crystal & symmetry & experiment & method & result \\
\hline
Gd$_2$O$_2$Te (gadolinium oxytelluride) & I4/mmm & - & HSE06 & calculated minimum vertical gap between the valence and conduction bands 2.33 eV \\
Al$_2$S$_3$ (dialuminum trisulfide) & R$\bar{3}$c & Al2S3 (P61): band gap = 4.1 eV & HSE06 & calculated minimum vertical gap between the valence and conduction bands 3.69 eV \\
ordered InTe$_{0.5}$Se$_{0.5}$ & P$\bar{6}$m2 & - & HSE06 & calculated minimum vertical gap between the valence and conduction bands 0.70 eV \\
Be1 O3 Sr2 & C2/c & - & HSE06 & calculated minimum vertical gap between the valence and conduction bands 5.26 eV; calculated E$_g$^SOC 5.20 eV \\